r2SCAN predicts that Pt2CdAl (P4/mmm) has a density of 14.03 g/cm^3, a mean nearest-neighbour distance of 2.674 Å, a lattice constant a of 2.919 Å, a cell length c of 7.356 Å and a mean distance between the aluminum site and the 12 closest atoms of 2.701 Å.